{"formula": "Ba3SrSnS5", "sg": "Cm", "xc": "r2SCAN", "remark": "doubtful: the cell and its end members may not have kept one structure", "alloy formation enthalpy from the I4/m parent compounds Sr₄SnS₅ and Ba₄SnS₅ [meV atom⁻¹]": 3.783}